First-principles data

| Crystal | Symmetry | System | Method | Electronic density of states near the Fermi level (within about 0.2 eV) [states/eV per atom] | Average band velocity magnitude at E_F [10⁵ m/s] |
|---|---|---|---|---|---|
| NbN | P63mc | at 6 GPa | PBEsol | 0.286 | 3.251 |